{"formula": "SrAuAl", "sg": "P63/mmc", "xc": "r²SCAN", "5d orbital population per Au atom (occupied states)": 9.7, "occupied Au 5d band centre relative to EF [eV]": -5.02, "3p orbital population per Al atom (occupied states)": 2.7, "occupied Al 3p band centre relative to EF [eV]": -2.09}
{"formula": "La₂AgSn₈", "sg": "P4/mmm, #123", "xc": "r²SCAN", "zz component of the La electric-field-gradient tensor in its principal axis system [×10²¹ V/m²]": 3.31, "asymmetry parameter of the electric field gradient at La": 0.00, "unsigned quadrupole coupling constant (QCC) of La [MHz]": 16.5, "position of the highest-frequency peak in the lanthanum NQR spectrum [MHz]": 3.53, "zz component of the Ag electric-field-gradient tensor in its principal axis system [×10²¹ V/m²]": 0.74, "asymmetry parameter of the electric field gradient at Ag": 0.00}
{"formula": "CaAuGa", "sg": "P-6m2, #187", "xc": "r²SCAN", "5d orbital population per Au atom (occupied states)": 9.7, "occupied Au 5d band centre relative to EF [eV]": -4.81, "4s orbital population per Ga atom (occupied states)": 1.5, "occupied Ga 4s band centre relative to EF [eV]": -6.20, "4p orbital population per Ga atom (occupied states)": 2.8, "occupied Ga 4p band centre relative to EF [eV]": -2.21}
{"formula": "Cs₂Li₂GeCl₆", "sg": "C2/m, #12", "xc": "r²SCAN+rVV10 shifted to the HSE06 gap", "direct absorption onset at α = 1 μm⁻¹ [eV]": 4.69, "calculated offset of the absorption onset above the band gap [eV]": 0.31, "direct absorption onset at α = 10 μm⁻¹ [eV]": 4.78, "α_direct at λ = 589 nm [per μm]": 0.00, "ideal PCE at 0.5 μm absorber thickness (direct transitions only) [%]": 0.0}
{"formula": "CaAu2Al5", "sg": "Immm", "xc": "r²SCAN", "(ρλ)_max (worst transport axis) [×10⁻¹⁶ Ω m²]": 21.4}
{"formula": "BaLaCuSe₃", "sg": "Pnma, #62", "xc": "r²SCAN with spin–orbit coupling", "SOC-induced valence-band spin splitting [meV]": 0.00, "valence-band spin-splitting coefficient α [eV Å]": 0.00, "conduction-band spin splitting [meV]": 0.00, "SOC-induced spin-splitting parameter α (conduction band) [eV Å]": 0.00}
{"formula": "Sc2AgSe", "sg": "Cmcm", "xc": "r²SCAN", "modulus of elasticity in shear [GPa]": 39.4, "elastic modulus (E) [GPa]": 103, "transverse contraction ratio": 0.30, "crystal density [g cm⁻³]": 5.56, "K [GPa]": 85.9, "universal anisotropy factor AU": 1.1}
{"formula": "Rb2ZnPu3O12", "sg": "R-3m", "xc": "r²SCAN shifted to the HSE06 gap", "zero-frequency electronic refractive index": 2.15, "high-frequency dielectric constant": 4.63, "n at 589 nm": 2.31, "long-wavelength Δn": 0.089, "optical birefringence at 589 nm": 0.225, "direct absorption onset at α = 1 μm⁻¹ [eV]": 2.69}
{"formula": "Ca5AgGa4", "sg": "P4/mmm", "xc": "r²SCAN", "bulk modulus B0 [GPa]": 42}
{"formula": "Li₂TaO₃", "sg": "Fddd, #70", "xc": "r²SCAN", "modulus of elasticity in shear [GPa]": 72.7, "elastic modulus (E) [GPa]": 182, "transverse contraction ratio": 0.25, "crystal density [g cm⁻³]": 7.05, "K [GPa]": 118, "universal anisotropy factor AU": 1.0}
{"formula": "LaTiSb3", "sg": "Pbcm", "xc": "r²SCAN+rVV10", "average partial charge on lanthanum by Bader partitioning [e]": 1.50, "average partial charge on titanium by Bader partitioning [e]": 1.23, "average partial charge on antimony by Bader partitioning [e]": -0.91}
{"formula": "RaAl₂Cl₈", "sg": "P2/c, #13", "xc": "r²SCAN+rVV10", "⟨V_Bader⟩(Ra) [Å³]": 31.2, "⟨V_Bader⟩(Al) [Å³]": 4.5, "⟨V_Bader⟩(Cl) [Å³]": 34.6}
{"formula": "BiMgF₅", "sg": "Immm, #71", "xc": "r²SCAN", "ΔE_hull [meV atom⁻¹]": 123, "E_coh [eV per atom]": 4.21, "crystal density [g cm⁻³]": 5.07, "formation energy E_f calculated with spin–orbit coupling (SOC) [eV per atom]": -2.925}
{"formula": "SnGe2O4", "sg": "P42/mbc", "xc": "r²SCAN shifted to the HSE06 gap", "calculated offset of the absorption onset above the band gap [eV]": 0.08, "direct absorption onset at α = 10 μm⁻¹ [eV]": 4.11, "α_direct at λ = 589 nm [per μm]": 0.00, "ideal PCE at 0.5 μm absorber thickness (direct transitions only) [%]": 7.9}
{"formula": "Ni₉IrZn₂", "sg": "P4/mmm, #123", "xc": "r²SCAN", "⟨V_Bader⟩(Ni) [Å³]": 10.8, "⟨V_Bader⟩(Ir) [Å³]": 15.8, "⟨V_Bader⟩(Zn) [Å³]": 10.5}
{"formula": "EuAl2Se2S2", "sg": "Cccm", "xc": "r²SCAN+rVV10", "unsigned quadrupole coupling constant (QCC) of Al [MHz]": 4.18, "position of the highest-frequency peak in the aluminum NQR spectrum [MHz]": 1.24, "zz component of the Se electric-field-gradient tensor in its principal axis system [×10²¹ V/m²]": -11.5, "asymmetry parameter of the electric field gradient at Se": 0.65, "zz component of the S electric-field-gradient tensor in its principal axis system [×10²¹ V/m²]": -4.64, "asymmetry parameter of the electric field gradient at S": 0.73}